Q: What does r2SCAN+rVV10 give for MgBeH3F7 (space group P3)?
A: The net spin moment is 0.00 Bohr magnetons per atom.

Q: What does r²SCAN give for CaCu (space group P21/m)?
A: The net spin moment is 0.00 Bohr magnetons per atom.